Simulation summary

Formula & Space group & Case & Method & Result \\
\hline
GeTiO3 & Amm2 & pressure: 4 GPa & DFT (PBE) & maximum first-shell bond length around germanium 1.937 Å; ΔV/V0 -4.342 % \\
Sn2Ge5Si5 & P1 & - & r2SCAN meta-GGA & maximum first-shell bond length around germanium 2.571 Å \\
Ge3Si5 & Cm & pressure: 2 GPa & r2SCAN meta-GGA & maximum first-shell bond length around germanium 2.425 Å; ΔV/V0 -2.133 % \\
GeSi2O6 & C2 & (001) in-plane biaxial strain of +2.4% & DFT (PBE) & maximum first-shell bond length around germanium 1.755 Å; strain perpendicular to the (001) plane -0.904 % \\
GeSi5N8 & Pm & -1.5% [001] uniaxial strain & DFT (PBE) & maximum first-shell bond length around germanium 1.845 Å; average strain perpendicular to the loading direction 0.418 % \\
Ge2SSe & P21/m & +3.6% biaxial strain in the (001) plane & rev-vdW-DF2 & maximum first-shell bond length around germanium 2.619 Å; strain perpendicular to the (001) plane -1.861 % \\
Ge3Si7 & Imm2 & (001) in-plane biaxial strain of -1.5% & r2SCAN meta-GGA & maximum first-shell bond length around germanium 2.391 Å; strain perpendicular to the (001) plane 1.071 % \\
Rb2GeS3 & C2/m & +4.5% biaxial strain in the (001) plane & DFT (PBEsol) & maximum first-shell bond length around germanium 2.306 Å; strain perpendicular to the (001) plane -2.456 % \\
GeSiO4 & P21 & -0.8% biaxial strain in the (001) plane & DFT (PBEsol) & maximum first-shell bond length around germanium 1.755 Å; strain perpendicular to the (001) plane 0.061 % \\
Ge3Si3N8 & C2 & +1% [100] uniaxial strain & DFT (PBE) & maximum first-shell bond length around germanium 1.882 Å; average strain perpendicular to the loading direction -0.242 % \\
Ge2ZrTiO8 & P2 & (001) in-plane biaxial strain of +0.75% & r2SCAN meta-GGA & maximum first-shell bond length around germanium 1.970 Å; strain perpendicular to the (001) plane -0.943 % \\
PtNiGe2 & Pmn21 & -0.5% biaxial strain in the (001) plane & r2SCAN meta-GGA & maximum first-shell bond length around germanium 2.609 Å; strain perpendicular to the (001) plane 0.624 % \\
Si8C5Ge3 & Cm & -1.2% [001] uniaxial strain & r2SCAN meta-GGA & maximum first-shell bond length around germanium 2.330 Å; average strain perpendicular to the loading direction 0.303 % \\
GeSi3O8 & C2/m & (001) in-plane biaxial strain of +2.4% & DFT (PBEsol) & maximum first-shell bond length around germanium 1.909 Å; strain perpendicular to the (001) plane -2.231 % \\
orthorhombic NiGe & Pnma & -1.5% uniaxial strain along [100] & DFT (PBE) & maximum first-shell bond length around germanium 2.523 Å; average strain perpendicular to the loading direction 0.563 % \\
CoNiGeSi & Pmmm & pressure: 3 GPa & DFT (PBEsol) & maximum first-shell bond length around germanium 2.450 Å; ΔV/V0 -1.488 % \\
Si4GeSn3 & Cmm2 & (001) in-plane biaxial strain of -0.8% & r2SCAN meta-GGA & maximum first-shell bond length around germanium 2.629 Å; strain perpendicular to the (001) plane 0.635 % \\
Pb2ZrGeN4 & Cm & at 15 GPa & DFT (PBEsol) & maximum first-shell bond length around germanium 1.842 Å; ΔV/V0 -12.48 % \\
SnGeO4 & Pmn21 & - & DFT (PBE) & maximum first-shell bond length around germanium 1.982 Å \\
Pd4GeSi3 & Pm & +2% [100] uniaxial strain & DFT (PBE) & maximum first-shell bond length around germanium 2.861 Å; average strain perpendicular to the loading direction -0.808 % \\
GeSi3 & Pmn21 & - & DFT (PBEsol) & maximum first-shell bond length around germanium 2.402 Å \\
V3GeN & Cmcm & pressure: 10 GPa & r2SCAN meta-GGA & maximum first-shell bond length around germanium 2.523 Å; ΔV/V0 -4.321 % \\
GeBr4 & P21/c & +1.5% biaxial strain in the (001) plane & r2SCAN+D3(BJ) & maximum first-shell bond length around germanium 2.284 Å; strain perpendicular to the (001) plane -0.793 % \\
GeZrO4 & Cmmm & -1% [010] uniaxial strain & DFT (PBEsol) & maximum first-shell bond length around germanium 1.956 Å; average strain perpendicular to the loading direction 0.075 % \\